DFT results

With revPBE, we obtain for W<sub>2</sub>Ti (Fmmm) a near-Fermi-level density of states (DOS, window half-width ≈ 0.2 eV) of 0.976 states/eV per atom and a mean Fermi speed of 4.596 10⁵ m/s. With DFT-PBEsol, we obtain for Co<sub>3</sub>Fe<sub>5</sub> (Im-3m) a near-Fermi-level density of states (DOS, window half-width ≈ 0.2 eV) of 0.492 states/eV per atom, an electron spin polarization in an energy window around E<sub>F</sub> of -34.69 % and a maximum spin magnetic moment on a single atom of 2.654 Bohr magnetons. Calculations on Mn<sub>2</sub>La<sub>2</sub>I (P-6m2) (+4.5% shear strain between [1-100] and [0001]) with DFT (LDA) (remark: doubtful: the cells may differ in a second way, such as a distortion that only some of them made, so their differences needn't come from the stated change) yield a near-Fermi-level density of states (DOS, window half-width ≈ 0.2 eV) of 0.644 states/eV per atom, an elastic strain energy of -13.43 meV/atom and a shear component of the stress tensor of 1.491 GPa. Calculations on ScGe (Cmcm) (-1% biaxial strain in the (100) plane) with DFT-PBEsol yield a near-Fermi-level density of states (DOS, window half-width ≈ 0.2 eV) of 0.491 states/eV per atom, a mean Fermi speed of 4.483 10⁵ m/s, an elastic strain energy of 2.484 meV/atom and an average in-plane stress (tensile positive) of -1.980 GPa. Calculations on SrHfP2 (R-3m) (at 0.5 GPa) with DFT-PBEsol yield a near-Fermi-level density of states (DOS, window half-width ≈ 0.2 eV) of 0.155 states/eV per atom and a mean Fermi speed of 5.993 10⁵ m/s. Calculations on NbIr3 (Pm-3m) (on the lattice of ZrIr3) with RPBE yield a near-Fermi-level density of states (DOS, window half-width ≈ 0.2 eV) of 0.429 states/eV per atom and a mean Fermi speed of 5.571 10⁵ m/s. With revTPSS, we obtain for sudburyite (PdSb) (+4.5% biaxial strain in the (10-10) plane, other dimensions held) a near-Fermi-level density of states (DOS, window half-width ≈ 0.2 eV) of 0.480 states/eV per atom, an elastic strain energy of 57.54 meV/atom and an average in-plane stress (tensile positive) of 9.170 GPa. Calculations on AlCuCaSb<sub>2</sub> (P3m1) (-0.75% biaxial strain in the (0001) plane) with DFT-PBEsol yield a near-Fermi-level density of states (DOS, window half-width ≈ 0.2 eV) of 0.120 states/eV per atom, an elastic strain energy of 1.368 meV/atom and an average in-plane stress (tensile positive) of -1.022 GPa. Calculations on GaInNAs (R3m) (+4.5% shear strain between [0001] and [1-100]) with DFT-PBE (remark: doubtful: the k-mesh, or the interpolation on it, may be too coarse) yield a near-Fermi-level density of states (DOS, window half-width ≈ 0.2 eV) of 0.108 states/eV per atom. Calculations on TaScLi<sub>2</sub>S<sub>4</sub> (P2/m) (on the lattice of Li2ScTaSe4) with DFT-PBE yield a near-Fermi-level density of states (DOS, window half-width ≈ 0.2 eV) of 0.458 states/eV per atom. With DFT (LDA), we obtain for ordered Hf<sub>0.5</sub>Ti<sub>0.5</sub>VSi<sub>2</sub> (Pm) a near-Fermi-level density of states (DOS, window half-width ≈ 0.2 eV) of 0.671 states/eV per atom. Calculations on hcp Cu (+1% biaxial strain in the (11-20) plane) with DFT (LDA) yield a near-Fermi-level density of states (DOS, window half-width ≈ 0.2 eV) of 0.313 states/eV per atom, a mean Fermi speed of 10.01 10⁵ m/s, an elastic strain energy of 1.884 meV/atom and an average in-plane stress (tensile positive) of 2.806 GPa. With DFT-PBEsol, we obtain for Sn<sub>6</sub>Ni<sub>2</sub>Co (I4/mmm) (-2.4% biaxial strain in the (001) plane, other dimensions held) a near-Fermi-level density of states (DOS, window half-width ≈ 0.2 eV) of 0.360 states/eV per atom and an average in-plane stress (tensile positive) of -6.370 GPa. With revPBE, we obtain for MoTaSe<sub>4</sub> (P-6m2) (+3% biaxial strain in the (0001) plane, other dimensions held) a near-Fermi-level density of states (DOS, window half-width ≈ 0.2 eV) of 0.434 states/eV per atom. With DFT-PBE, we obtain for In<sub>4</sub>Au (Ccce) a near-Fermi-level density of states (DOS, window half-width ≈ 0.2 eV) of 0.403 states/eV per atom. Calculations on BaIn2Al2 (Imm2) with PBE+SOC yield a near-Fermi-level density of states (DOS, window half-width ≈ 0.2 eV) of 0.266 states/eV per atom. With DFT-PBE, we obtain for Co<sub>2</sub>Mn (P-3m1) (+1% uniaxial strain along [1-100]) a near-Fermi-level density of states (DOS, window half-width ≈ 0.2 eV) of 1.580 states/eV per atom and a mean Fermi speed of 2.797 10⁵ m/s. With RPBE+D3, we obtain for Cu2TeSe (P-6m2) (-1% biaxial strain in the (0001) plane) a near-Fermi-level density of states (DOS, window half-width ≈ 0.2 eV) of 0.593 states/eV per atom, an elastic strain energy of 0.836 meV/atom and an average in-plane stress (tensile positive) of -0.484 GPa. Calculations on Al<sub>4</sub>CuRh (P4/mmm) with WC yield a near-Fermi-level density of states (DOS, window half-width ≈ 0.2 eV) of 0.473 states/eV per atom. Calculations on PdSi (P2<sub>1</sub>3) with DFT-PBE yield a near-Fermi-level density of states (DOS, window half-width ≈ 0.2 eV) of 0.331 states/eV per atom, a modulus of rigidity (Hill average) of 24.21 GPa, a Hill-averaged Young's modulus of 68.91 GPa, an elastic stiffness constant C<sub>11</sub> of 167.1 GPa, an elastic stiffness constant C<sub>12</sub> of 140.2 GPa and an elastic stiffness constant C<sub>44</sub> of 35.89 GPa. With WC, we obtain for Co<sub>2</sub>CuMo (P4/mmm) (on the lattice of TaCuCo2) a near-Fermi-level density of states (DOS, window half-width ≈ 0.2 eV) of 1.170 states/eV per atom, a mean Fermi speed of 2.472 10⁵ m/s and a maximum spin magnetic moment on a single atom of 0.000 Bohr magnetons. With DFT-r2SCAN, we obtain for Co<sub>6</sub>WTa (P-6m2) a near-Fermi-level density of states (DOS, window half-width ≈ 0.2 eV) of 0.894 states/eV per atom. Calculations on Li2AgHF2 (P-3m1) (+1.5% biaxial strain in the (0001) plane) with WC (remark: doubtful) yield a near-Fermi-level density of states (DOS, window half-width ≈ 0.2 eV) of 0.070 states/eV per atom. Calculations on TiIrO3 (R3c) with rSCAN yield a near-Fermi-level density of states (DOS, window half-width ≈ 0.2 eV) of 0.908 states/eV per atom. Calculations on ordered Ta<sub>0.6</sub>Nb<sub>0.4</sub>C (Cm) (+1.5% uniaxial strain along [001], other dimensions held) with DFT-PBEsol yield a near-Fermi-level density of states (DOS, window half-width ≈ 0.2 eV) of 0.826 states/eV per atom, an elastic strain energy of 3.403 meV/atom and a σ<sub>uniaxial</sub> (tensile > 0) of 6.335 GPa. Calculations on Al<sub>3</sub>CuPd<sub>3</sub>Pt (P4mm) (-3.6% biaxial strain in the (100) plane) with DFT-r2SCAN yield a near-Fermi-level density of states (DOS, window half-width ≈ 0.2 eV) of 0.376 states/eV per atom and an average in-plane stress (tensile positive) of -1.670 GPa. Calculations on TiCdO<sub>2</sub>S (P4/mmm) (on the lattice of PbTiO2S) with DFT-PBE yield a near-Fermi-level density of states (DOS, window half-width ≈ 0.2 eV) of 0.149 states/eV per atom. Calculations on NiAs-type TiSe (P6<sub>3</sub>/mmc) with PW91 yield a near-Fermi-level density of states (DOS, window half-width ≈ 0.2 eV) of 0.655 states/eV per atom and a mean Fermi speed of 2.531 10⁵ m/s. Calculations on AlRhCu (Pmmm) (on the lattice of RuRhAl) with WC yield a near-Fermi-level density of states (DOS, window half-width ≈ 0.2 eV) of 0.458 states/eV per atom and a mean Fermi speed of 6.204 10⁵ m/s. With DFT-PBEsol, we obtain for MnFeCo2 (P4mm) (+0.5% uniaxial strain along [100]) (remark: doubtful) a near-Fermi-level density of states (DOS, window half-width ≈ 0.2 eV) of 1.488 states/eV per atom, a mean Fermi speed of 2.591 10⁵ m/s, an electron spin polarization in an energy window around E<sub>F</sub> of -16.60 %, a maximum spin magnetic moment on a single atom of 1.582 Bohr magnetons, an elastic strain energy of 0.284 meV/atom and a σ<sub>uniaxial</sub> (tensile > 0) of 1.474 GPa. With SCAN, we obtain for IrRu (P-6m2) (+1% biaxial strain in the (10-10) plane, other dimensions held) a near-Fermi-level density of states (DOS, window half-width ≈ 0.2 eV) of 0.830 states/eV per atom and a mean Fermi speed of 5.810 10⁵ m/s. With rev-vdW-DF2, we obtain for ordered Hf<sub>0.2</sub>Ti<sub>0.8</sub>N (I4/m) (-4.5% biaxial strain in the (100) plane, other dimensions held) a near-Fermi-level density of states (DOS, window half-width ≈ 0.2 eV) of 0.397 states/eV per atom.